Calculated properties

r2SCAN+SOC run on Sn3Ge2 (Cm, No. 8), germanium-site arsenic (As_Ge) (next to 3 Ge and 1 Sn), 1 in 12 (remark: doubtful: it includes the strain energy of another functional's geometry) finished: energy of substitution = 0.25 eV
GGA-PBEsol run on tetragonal scheelite VBiO4 (I41/a, No. 88), bismuth-site nickel (Ni_Bi), 1 in 4 (remark: doubtful: the moment doesn't fit the electron count, so bands are partly filled on this k-mesh) finished: net μ_spin per cell = 2.728 μB, largest single-site spin moment (m_max) = 1.616 μB